Calculated properties

We ran r²SCAN on the matlockite-type BaFCl (100) surface (4.3 Å thin film) and found that its γ_surf is 0.40 J/m2. We ran GGA-PBEsol on the Ta2B (001) surface (Pbcn) (11.3 Å thin film) and found that its γ_surf is 3.16 J/m2. We ran SevenNet-0 (machine-learned potential) on the ferroelectric NbLiO3 (11-20) surface (7.7 Å thin film) and found that its γ_surf is 0.95 J/m2. We ran GGA-PBE on the SrTe2 (001) surface (Pa-3) (11.9 Å thin film) and found that its γ_surf is 0.23 J/m2. When the Ga3InAl2Sb6 (10-10) surface (P31m) (13.1 Å thin film) is calculated with r²SCAN, the γ_surf is 0.51 J/m2. We ran WC on the α-Ca (110) surface (17.4 Å thin film) (remark: doubtful: it includes the strain energy of another functional's geometry) and found that its γ_surf is 0.59 J/m2. When the W7Ti (010) surface (Cmmm) (6.7 Å thin film) is calculated with EAM (force field), the γ_surf is 2.40 J/m2. When the Al2NiRu (110) surface (P4/mmm) (12.6 Å thin film) is calculated with SevenNet-l3i5 (machine-learned potential), the γ_surf is 1.77 J/m2. When the CuPt-type GaAs0.5Sb0.5 (11-20) surface (4.2 Å thin film) is calculated with PET-OMAD-S (machine-learned potential), the γ_surf is 0.47 J/m2. We ran revTPSS on the (10-10) surface of Sc2GaN3 (P-3m1) (10.9 Å film) (remark: doubtful: it includes the strain energy of another functional's geometry) and found that its γ_surf is 2.88 J/m2. We ran MACE-MPA-0 (machine-learned potential) on the LiZrSiAs (100) surface (P4/nmm) (5.4 Å thin film) and found that its γ_surf is 1.51 J/m2. When the AlTi3N4 (11-20) surface (P3m1) (8.0 Å thin film) is calculated with PET-OMAD-S (machine-learned potential), the γ_surf is 1.87 J/m2. We ran GGA-PBE on the NiPdGeSi (110) surface (Pmm2) (4.6 Å thin film) (remark: doubtful: it includes the strain energy of another functional's geometry) and found that its γ_surf is 0.80 J/m2. When the ordered AlP0.2As0.8 (11-20) surface (R3m) (4.0 Å thin film) is calculated with PET-OMat-S (machine-learned potential), the γ_surf is 0.59 J/m2. When the (001) surface of CoCu2 (I4/mmm) (16.5 Å film) is calculated with EAM (force field), the γ_surf is 1.47 J/m2. In experiments on Sn (I41/amd), the mean surface energy is 0.685 J/m² (solid-vapour, at the melting point). We ran GGA-PBEsol on the (110) surface of β-Sn (I41/amd) (12.4 Å film) and found that its γ_surf is 0.67 J/m2. We ran GGA-PBE on the (100) surface of TaNi3 (Pmmn) (4.2 Å film) and found that its γ_surf is 2.18 J/m2. When the VTiSi4 (010) surface (Amm2) (7.0 Å thin film) is calculated with GGA-PBE, the γ_surf is 1.76 J/m2. When the AlRuTi2 (110) surface (P4/mmm) (8.8 Å thin film) is calculated with GGA-PBE (remark: doubtful: it includes the strain energy of another functional's geometry), the γ_surf is 1.81 J/m2. When the β-HgS (110) surface (8.3 Å thin film) is calculated with GGA-PBEsol, the γ_surf is 0.24 J/m2. We ran r²SCAN on the (100) surface of PdAu (P4/nmm) (7.2 Å film) (remark: doubtful: it includes the strain energy of another functional's geometry) and found that its γ_surf is 1.46 J/m2. When the ordered Mg0.25Cd0.75S0.5Te0.5 (11-20) surface (R3m) (6.5 Å thin film) is calculated with r²SCAN (remark: doubtful: it includes the strain energy of another functional's geometry), the γ_surf is 0.34 J/m2. When the monoclinic Ga2O3 (100) surface (6.1 Å thin film) is calculated with WC (remark: doubtful: it includes the strain energy of another functional's geometry), the γ_surf is 0.73 J/m2. We ran r²SCAN on the (010) surface of Al4P3As (Cm) (5.9 Å film) and found that its γ_surf is 1.05 J/m2.